First-principles data

Crystal & Space group & Case & Theory & Result \\
\hline
Cu$_{3}$In & Pm$\bar{3}$m & - & r²SCAN & elastic modulus C$_{44}$ 71.21 GPa; polycrystalline Poisson's ratio ν (Hill average) 0.359; longitudinal wave velocity of the polycrystalline aggregate 4.481 km/s; polycrystalline transverse sound velocity 2.103 km/s; Debye temperature (elastic) 293.4 K \\
B$_{6}$P$_{2}$AsSb$_{3}$ & P3m1 & - & SevenNet-l3i5 (machine-learned potential) & elastic modulus C$_{44}$ 65.57 GPa; polycrystalline Poisson's ratio ν (Hill average) 0.247; empirical Vickers hardness estimate 10.02 GPa; longitudinal wave velocity of the polycrystalline aggregate 6.194 km/s; polycrystalline transverse sound velocity 3.588 km/s; Debye temperature (elastic) 478.4 K \\
Cd$_{2}$AsAt & I$\bar{4}$2d & - & GGA-PBEsol & elastic modulus C$_{44}$ 13.19 GPa; maximum zone-centre vibrational frequency of the computational cell 243.8 cm-1; polycrystalline Poisson's ratio ν (Hill average) 0.368; longitudinal wave velocity of the polycrystalline aggregate 2.733 km/s; polycrystalline transverse sound velocity 1.249 km/s; Debye temperature (elastic) 129.4 K \\
CaZnO$_{2}$ & P3$_{1}$21 & - & MACE-MPA-0 (machine-learned potential) & elastic modulus C$_{44}$ 26.51 GPa; polycrystalline Poisson's ratio ν (Hill average) 0.394; longitudinal wave velocity of the polycrystalline aggregate 5.652 km/s; polycrystalline transverse sound velocity 2.362 km/s; Debye temperature (elastic) 326.9 K \\
Mn$_{2}$CoAl & P4mm & - & MACE-MPA-0 (machine-learned potential) & elastic modulus C$_{44}$ 134.8 GPa; polycrystalline Poisson's ratio ν (Hill average) 0.210; longitudinal wave velocity of the polycrystalline aggregate 5.937 km/s; polycrystalline transverse sound velocity 3.597 km/s; Debye temperature (elastic) 524.8 K \\
RaPbSeO$_{6}$ & P312 & - & PET-MAD-S 1.6 (machine-learned potential) & elastic modulus C$_{44}$ 42.91 GPa; polycrystalline Poisson's ratio ν (Hill average) 0.293; longitudinal wave velocity of the polycrystalline aggregate 4.406 km/s; polycrystalline transverse sound velocity 2.385 km/s; Debye temperature (elastic) 313.9 K \\
Ca$_{2}$LaNbO$_{6}$ & R$\bar{3}$ & - & MACE-MPA-0+D3(BJ) (machine-learned potential) & elastic modulus C$_{44}$ 49.71 GPa; polycrystalline Poisson's ratio ν (Hill average) 0.303; longitudinal wave velocity of the polycrystalline aggregate 6.535 km/s; polycrystalline transverse sound velocity 3.475 km/s; Debye temperature (elastic) 473.7 K \\
Ba$_{2}$AlTaO$_{6}$ & P4/mmm & - & PET-OMAD-S (machine-learned potential) & elastic modulus C$_{44}$ 119.9 GPa; polycrystalline Poisson's ratio ν (Hill average) 0.225; longitudinal wave velocity of the polycrystalline aggregate 6.424 km/s; polycrystalline transverse sound velocity 3.829 km/s; Debye temperature (elastic) 540.5 K \\
half-Heusler NbIrGe & - & - & r²SCAN & elastic modulus C$_{44}$ 102.8 GPa; polycrystalline Poisson's ratio ν (Hill average) 0.320; longitudinal wave velocity of the polycrystalline aggregate 5.377 km/s; polycrystalline transverse sound velocity 2.765 km/s; Debye temperature (elastic) 352.5 K \\
CuRhPt$_{2}$Al$_{4}$ & P4mm & - & PET-OMat-S (machine-learned potential) & elastic modulus C$_{44}$ 84.71 GPa; polycrystalline Poisson's ratio ν (Hill average) 0.402 \\
Cs$_{2}$ZnF$_{4}$ & I4/mmm & - & PET-MAD-S 1.6 (machine-learned potential) & elastic modulus C$_{44}$ 9.50 GPa; polycrystalline Poisson's ratio ν (Hill average) 0.309; longitudinal wave velocity of the polycrystalline aggregate 3.339 km/s; polycrystalline transverse sound velocity 1.755 km/s; Debye temperature (elastic) 219.6 K \\
SrCdC2N4 & R-3m & 1 + 1 superlattice & GGA-PBEsol & elastic modulus C$_{44}$ 9.40 GPa; polycrystalline Poisson's ratio ν (Hill average) 0.393; longitudinal wave velocity of the polycrystalline aggregate 5.073 km/s; polycrystalline transverse sound velocity 2.128 km/s; Debye temperature (elastic) 291.0 K \\
ScZnNiIn & F-43m & - & HSE06 & elastic modulus C$_{44}$ 70.13 GPa; polycrystalline Poisson's ratio ν (Hill average) 0.314; longitudinal wave velocity of the polycrystalline aggregate 4.729 km/s; polycrystalline transverse sound velocity 2.465 km/s; Debye temperature (elastic) 323.2 K \\
Sr3Bi2 & R-3 & - & GGA-PBEsol & elastic modulus C$_{44}$ 16.73 GPa; polycrystalline Poisson's ratio ν (Hill average) 0.251; longitudinal wave velocity of the polycrystalline aggregate 2.981 km/s; polycrystalline transverse sound velocity 1.718 km/s; Debye temperature (elastic) 167.6 K \\
MgTiRhIn & F-43m & - & GGA-PBEsol & elastic modulus C$_{44}$ 71.04 GPa; polycrystalline Poisson's ratio ν (Hill average) 0.364; longitudinal wave velocity of the polycrystalline aggregate 4.982 km/s; polycrystalline transverse sound velocity 2.305 km/s; Debye temperature (elastic) 304.7 K \\
half-Heusler MgPtSn & - & - & GGA-PBEsol & elastic modulus C$_{44}$ 35.78 GPa; polycrystalline Poisson's ratio ν (Hill average) 0.347; longitudinal wave velocity of the polycrystalline aggregate 4.036 km/s; polycrystalline transverse sound velocity 1.951 km/s; Debye temperature (elastic) 238.1 K \\
TaNiGe & P6$_{3}$mc & - & PET-OMat-S (machine-learned potential) & elastic modulus C$_{44}$ 86.54 GPa; polycrystalline Poisson's ratio ν (Hill average) 0.294; longitudinal wave velocity of the polycrystalline aggregate 4.950 km/s; polycrystalline transverse sound velocity 2.673 km/s; Debye temperature (elastic) 363.4 K \\
MgCdHgS$_{3}$ & P$\bar{4}$m2 & - & PET-OMAD-S (machine-learned potential) & elastic modulus C$_{44}$ 24.13 GPa; polycrystalline Poisson's ratio ν (Hill average) 0.374; longitudinal wave velocity of the polycrystalline aggregate 3.988 km/s; polycrystalline transverse sound velocity 1.791 km/s; Debye temperature (elastic) 208.1 K \\
CdHg$_{6}$Se$_{7}$ & R3m & - & Stillinger-Weber (force field) & elastic modulus C$_{44}$ 18.25 GPa; polycrystalline Poisson's ratio ν (Hill average) 0.327; longitudinal wave velocity of the polycrystalline aggregate 3.163 km/s; polycrystalline transverse sound velocity 1.605 km/s; Debye temperature (elastic) 176.2 K \\
HfSiC$_{2}$ & P6$_{3}$mc & - & PET-OMat-S (machine-learned potential) & elastic modulus C$_{44}$ 21.84 GPa; polycrystalline Poisson's ratio ν (Hill average) 0.367; longitudinal wave velocity of the polycrystalline aggregate 5.514 km/s; polycrystalline transverse sound velocity 2.526 km/s; Debye temperature (elastic) 357.1 K \\
In$_{5}$As$_{3}$Sb$_{2}$ & R3m & - & GGA-PBEsol & elastic modulus C$_{44}$ 20.36 GPa; polycrystalline Poisson's ratio ν (Hill average) 0.304; empirical Vickers hardness estimate 3.345 GPa; longitudinal wave velocity of the polycrystalline aggregate 3.739 km/s; polycrystalline transverse sound velocity 1.983 km/s; Debye temperature (elastic) 210.7 K \\
Y$_{4}$HfRu & P4/mmm & - & PET-MAD-S 1.6 (machine-learned potential) & elastic modulus C$_{44}$ 27.23 GPa; polycrystalline Poisson's ratio ν (Hill average) 0.282; longitudinal wave velocity of the polycrystalline aggregate 3.664 km/s; polycrystalline transverse sound velocity 2.020 km/s; Debye temperature (elastic) 223.5 K \\
TaV$_{2}$N$_{3}$ & R32 & - & PET-OMat-S (machine-learned potential) & elastic modulus C$_{44}$ 204.1 GPa; polycrystalline Poisson's ratio ν (Hill average) 0.226; longitudinal wave velocity of the polycrystalline aggregate 8.220 km/s; polycrystalline transverse sound velocity 4.893 km/s; Debye temperature (elastic) 762.9 K \\
MgIn$_{2}$SnO$_{6}$ & P$\bar{3}$m1 & - & PET-OMat-S+D3(BJ) (machine-learned potential) & elastic modulus C$_{44}$ 27.29 GPa; polycrystalline Poisson's ratio ν (Hill average) 0.352 \\